Formula	Space group	Case	Functional	Remark	Electron band mass [mₑ]	measured
Al2GaInO6	R3, no. 146	+1.6% biaxial strain in (0001), no Poisson relaxation	PBE	-	0.26	-
Zn6S5Se	P3m1, no. 156	(0001) biaxial strain, ε = +1.5%	GLLB-SC	-	0.19	-
ZrSi3Ge4	P3m1, no. 156	-	rSCAN	doubtful: the gap is so narrow that the bands may be inverted	1.02	-
W4Se7Te	P3m1, no. 156	(0001) biaxial strain, ε = -4.5%	PBE	-	0.36	-
ZrPbO3	Amm2, no. 38	uniaxial strain ∥ [010]: -1%	r²SCAN	-	0.36	-
Ga3PAs2	P3m1, no. 156	applied [0001]–[1-100] shear of +0.75%	RPBE	-	0.05	-
TiSO5	Pnma, no. 62	applied [100]–[001] shear of +1.5%	LDA	doubtful	1.03	-
hexagonal diamond Si	-	uniaxial strain ∥ [0001]: +1.6%	LDA	-	0.27	unstrained Si (phase not stated): electron mass 0.19 m_e (smallest effective mass)
Ge3SiO8	C2/m	-	r²SCAN	-	0.31	-
Ga2SeS	P63mc, no. 186	(0001) biaxial strain, ε = -1.5%	PBE+D3(BJ)	-	0.46	-
GaIn3S4	I422, no. 97	at 0.5 GPa	PBE	doubtful: the gap is so narrow that the bands may be inverted	0.39	-
HfPbO3	I4/m, no. 87	-	PBE	-	0.41	-
Pb2ScSbO6	P4/mmm, no. 123	uniaxially strained by -3% along [110], zero transverse strain	PBEsol	-	0.26	-
AlGaIn5N7	R3m, no. 160	-	r²SCAN	doubtful: the gap is so narrow that the bands may be inverted	0.04	-
Na6Te2O8FCl	Fm-3m, no. 225	-	PBE+D4	-	0.59	-
SnHfSiGeO8	I-4m2, no. 119	-	LDA	-	0.35	-
CSiO4	F-43m, no. 216	-	AM05	-	1.07	-
NbOI2	-	two-dimensional structure	PBEsol	doubtful	0.38	-
Al2GaBAs4	Cm, no. 8	-	r²SCAN	-	0.21	-
Ge2SeTe	-	sheet, +1% biaxial strain in its plane	LDA	-	0.16	-
Ti2LaKO6	P4/mmm, no. 123	(001) biaxial strain, ε = -2%	LDA	-	0.56	-
HfSi3O8	P-4m2	-	r²SCAN	-	0.67	-
In4Se3S	-	sheet	r²SCAN	-	0.21	-
SnTiPb2O6	Pmm2, no. 25	-	MS2	-	0.51	-